Computed values

crystal, space group, theory, remark, energy of mixing from SrHfTa2O8 and SrHfNb2O8 in the Cm structure [meV/atom]
SrHfTaNbO8, Cm, PBE, doubtful: it includes the strain energy of another functional's geometry, -12.12